HSE06 run on ordered In0.5Ga0.5P0.5As0.5 in I2_12_12_1, #24 (remark: doubtful: it includes the strain energy of another functional's geometry) finished: energy of mixing from In2PAs and Ga2PAs in the P-4m2 structure = 9.739 meV/atom